First-principles data

At the r2SCAN-L level, Ag₂Cu₃Al₂ (C2/m) (remark: doubtful: it includes the strain energy of another functional's geometry) shows a ΔHf of -0.1 eV per atom.
According to PET-MAD-S 1.6 (machine-learned potential), Sr₄Ir₄AlGaSi₂ (I4mm) has a ΔHf of -0.7 eV per atom.
At the DFT-HSE06 level, ScHfSnN (P-3m1) shows a ΔHf of -1.2 eV per atom.
At the MS0 level, TaTiSi (I4/mmm) shows a ΔHf of -0.4 eV per atom.
At the BEEF-vdW level, La₄Ga₂Si₃Ge₃ (C2) (remark: doubtful: it includes the strain energy of another functional's geometry) shows a ΔHf of -0.7 eV per atom.
According to DFT (LDA), BaSe₂S (Cc) (remark: doubtful: it relaxed to a cell whose proportions differ from the given one's by over 8%) has a ΔHf of -1.1 eV per atom.
According to DFT-r2SCAN, ZrRhCuSn (F4̄3m) has a ΔHf of -0.6 eV per atom.
At the DFT-r2SCAN level, In3AlP4 (R3m) shows a ΔHf of -0.4 eV per atom.
According to DFT-PBEsol, Sr₆Bi₃IBr₂ (C2/m) has a ΔHf of -1.4 eV per atom.
According to r2SCAN+D3(BJ), ZnHgSSe (Cc) has a ΔHf of -0.6 eV per atom.
At the DFT-PBEsol level, ScGaAl₂N₄ (P3m1) shows a ΔHf of -1.3 eV per atom.
According to DFT (LDA), Zn₃Pt₆CoNi₂ (C2/m) (remark: doubtful: it includes the strain energy of another functional's geometry) has a ΔHf of -0.3 eV per atom.
According to SevenNet-0 (machine-learned potential), CaAl₂Bi₂ (R3̄m) has a ΔHf of -0.2 eV per atom.
At the r2SCAN+SOC level, Sc₂ZrMg (Pmm2) shows a ΔHf of 0.0 eV per atom.
According to DFT-PBEsol, Mg3Al3Sb3SO2 (Cm) (remark: doubtful: the cell's symmetry or starting geometry may have kept it from a lower structure) has a ΔHf of -1.0 eV per atom.
According to DFT-r2SCAN, Cs₃RbI₄ (Cmmm) has a ΔHf of -1.9 eV per atom.
At the DFT-r2SCAN level, Cs₂Li₄BiSb (Pmm2) shows a ΔHf of -0.7 eV per atom.
At the vdW-DF2 level, SrAu₂Ga (R3̄m) (remark: doubtful: it relaxed to a cell whose proportions differ from the given one's by over 8%) shows a ΔHf of -0.7 eV per atom.
At the DFT-HSE06 level, Cd6Zn2SSe7 (P3m1) shows a ΔHf of -0.8 eV per atom.
According to PBEsol+SOC, NaMg2InSe4 (I-42m) (remark: doubtful: it includes the strain energy of another functional's geometry) has a ΔHf of -1.0 eV per atom.
According to PET-MAD-S 1.6 (machine-learned potential), Ga₃Al₃P₂Sb₄ (P3m1) has a ΔHf of -0.3 eV per atom.
According to r2SCAN-L, HfAg₂In (Fm3̄m) has a ΔHf of 0.0 eV per atom.
At the LAK level, TiW₂Ir (P4₂/mmc) shows a ΔHf of -0.3 eV per atom.
According to DFT-HSE06, CsNaTeBr₄Cl₂ (C2) has a ΔHf of -1.2 eV per atom.